Calculated properties

ZnGa2Po2Te2 (C2) by LDA (remark: doubtful: it includes the strain energy of another functional's geometry) -> formation energy per atom -0.17 eV/atom
Zr5FePt2 (Pbam) by HSE (remark: doubtful: it includes the strain energy of another functional's geometry) -> formation energy per atom -0.53 eV/atom